DFT results

## Y2Cu3GaGe4 in C222, No. 21, Li_Cu defect (4-fold site), substituted fraction x = 1/9
DFT (PBEsol) results
density of states N(E) averaged over approximately E_F ± 0.4 eV: 0.229 states/eV per atom

## Mg3TiRh4 in P4/mmm, No. 123
BEEF-vdW results
density of states N(E) averaged over approximately E_F ± 0.4 eV: 0.415 states/eV per atom

## LaAuCu4 in F-43m, Ag substituting for Au, 1 in 4
r2SCAN meta-GGA results
density of states N(E) averaged over approximately E_F ± 0.4 eV: 0.452 states/eV per atom

## Y6ZnTe3S2 in C2/m, No. 12, Cl_S defect, substituted fraction x = 1/6
HSE06 hybrid DFT results
density of states N(E) averaged over approximately E_F ± 0.4 eV: 0.339 states/eV per atom

## Zr6CoSi2 in P31m, neutral O interstitial, 27-atom cell
OFR2 results
density of states N(E) averaged over approximately E_F ± 0.4 eV: 0.926 states/eV per atom

## 4Hc-TaSe2 in P63mc, Ag substituting for Ta (site 1 of 2), 1 in 12
HSE06+D3(BJ) results
density of states N(E) averaged over approximately E_F ± 0.4 eV: 0.529 states/eV per atom

## Ga8Al2N4As5P in Pm, No. 6
r2SCAN meta-GGA results
density of states N(E) averaged over approximately E_F ± 0.4 eV: 0.082 states/eV per atom
mixing energy relative to Ga4AlN2P3 and Ga4AlN2As3 in the R3m structure: 3.661 meV/atom

## Pt4Cu5Ge in P-1, No. 2, V_Pt^{0} defect (next to 7 Cu, 2 Ge and 3 Pt), calculated in a cell of 30 atoms
DFT (PBEsol) results
density of states N(E) averaged over approximately E_F ± 0.4 eV: 0.353 states/eV per atom

## C15 YCo2, Sr_Y defect, with 25% strontium
WC results
density of states N(E) averaged over approximately E_F ± 0.4 eV: 1.281 states/eV per atom
spin polarization around the Fermi energy: -48.32 %
total spin magnetic moment of the cell: 7.121 μB
maximum spin magnetic moment on a single atom: 1.065 μB

## BaSiGe in P2/c, No. 13
DFT (PBEsol) results
density of states N(E) averaged over approximately E_F ± 0.4 eV: 0.282 states/eV per atom

## CoPt2Ni9 in P-3m1, No. 164
HSE06 hybrid DFT results
density of states N(E) averaged over approximately E_F ± 0.4 eV: 0.259 states/eV per atom
spin polarization around the Fermi energy: -32.73 %
maximum spin magnetic moment on a single atom: 2.160 μB
mixing energy relative to PtNi3 and CoNi3 in the Pm-3m structure: -70.07 meV/atom

## Mg2Ni3As in P63/mmc, No. 194
HISS results
density of states N(E) averaged over approximately E_F ± 0.4 eV: 0.353 states/eV per atom

## Ba2GaBi5 in I4mm, neutral Ba vacancy, 32-atom cell
DFT (PBEsol) results
density of states N(E) averaged over approximately E_F ± 0.4 eV: 0.536 states/eV per atom

## Y4InSnC2 in P-6m2, No. 187, In_i^{0} defect, calculated in a cell of 32 atoms
DFT-LDA results
density of states N(E) averaged over approximately E_F ± 0.4 eV: 0.455 states/eV per atom

## Hf2ZrVSe8 in P2/m, Ti substituting for Hf (site 1 of 2), 1 in 4
r2SCAN+D3(BJ) results
density of states N(E) averaged over approximately E_F ± 0.4 eV: 0.226 states/eV per atom
spin polarization around the Fermi energy: 58.84 %
total spin magnetic moment of the cell: 2.109 μB
maximum spin magnetic moment on a single atom: 1.454 μB

## Hf5TiN5 in C2/m, No. 12, V_N^{0} defect (site 2 of 3), calculated in a cell of 33 atoms
HSE12s results
density of states N(E) averaged over approximately E_F ± 0.4 eV: 0.334 states/eV per atom

## Ti6VMoC4 in R3m, neutral Ti vacancy (site 1 of 2), 24-atom cell
DFT-LDA results
density of states N(E) averaged over approximately E_F ± 0.4 eV: 0.685 states/eV per atom

## SrPtZn in P63/mmc, No. 194, Mg_Zn defect, substituted fraction x = 1/8
r2SCAN meta-GGA results
remark: doubtful
density of states N(E) averaged over approximately E_F ± 0.4 eV: 0.339 states/eV per atom

## V in Im-3m, Co substituting for V, 1 in 32
r2SCAN+rVV10 results
density of states N(E) averaged over approximately E_F ± 0.4 eV: 1.462 states/eV per atom

## In3SbTe2 in C2/m, No. 12, Cl_Te defect, substituted fraction x = 1/10
DFT (PBEsol) results
density of states N(E) averaged over approximately E_F ± 0.4 eV: 0.332 states/eV per atom

## ZnIr2Sn2 in P-3m1, No. 164, C_i^{0} defect, calculated in a cell of 30 atoms
r2SCAN+SOC results
density of states N(E) averaged over approximately E_F ± 0.4 eV: 0.291 states/eV per atom

## Pd2AuSn4 in R-3m, No. 166, Au_Pd^{0} defect, calculated in a cell of 28 atoms
r2SCAN meta-GGA results
density of states N(E) averaged over approximately E_F ± 0.4 eV: 0.338 states/eV per atom

## Zr4PN2 in Cmcm, No. 63
r2SCAN+D3(BJ) results
density of states N(E) averaged over approximately E_F ± 0.4 eV: 0.434 states/eV per atom

## PtNi2Ag3O6 in C2/m, No. 12
r2SCAN meta-GGA results
density of states N(E) averaged over approximately E_F ± 0.4 eV: 0.328 states/eV per atom
spin polarization around the Fermi energy: 89.44 %
maximum spin magnetic moment on a single atom: 1.373 μB